Simulation summary

Within LDA, cubic Nb3PdV4 (Im-3m) is found to have a formation energy of -0.1 eV/atom.
Within r2SCAN+rVV10, cubic KRbSe (F-43m) is found to have a formation energy of -1.3 eV/atom.
Within r2SCAN, cubic CaMgTl2 (Fm-3m) is found to have a formation energy of -0.3 eV/atom.
cubic OsTa2Tc (Fm-3m) was studied in r2SCAN, where its formation energy equals -0.5 eV/atom.